With rev-vdW-DF2, we obtain for SiCl4 on the Si-terminated (111) facet of TiSi2 (C54 structure) after preadsorption of 3.7 CH3CH(CH3)O per nm² (1.36 nm² cell) (remark: the surface itself rearranges) an intra-adsorbate Cl–Si bond length of 2.04 Å.
With rev-vdW-DF2, we obtain for SiH2Cl2 adsorbed on Si-terminated PtSi(011) (axes b < a < c) precovered with 15.8 Si per nm² (1.58 nm² cell) (remark: the search may have missed a lower arrangement of the layer) an intra-adsorbate Cl–Si bond length of 2.06 Å and a d_max(Si-H) within the adsorbate of 1.49 Å.